DFT results

IrPb (P63/mmc) / r2SCAN meta-GGA / K0 142 GPa
Mn2CoNi9 (P4/mmm) / MACE-MPA-0 (machine-learned potential) / K0 197 GPa
Ba2BiBr (R-3m) / GGA-PBEsol / K0 22 GPa
KRb5Au2Br4 (C2/m) / PET-MAD-S 1.6 (machine-learned potential) / K0 12 GPa